Calculations on neutral Sb on the Te site (3-fold site) in Sb2SeTe2 (R3m) (35-atom cell, from the pure elements) with PET-OMat-S+D3(BJ) (machine-learned potential) yield a formation energy of 0.36 eV.